Computed values

When Ge2 Pt2 Se1 Te1 (space group P21) (+2% strain along the [010] axis, no transverse cell relaxation) is calculated with PET-OMAD-S (machine-learned potential), the energy relative to the unstrained cell is 5.065 meV/atom and the uniaxial stress, positive in tension is 4.114 GPa.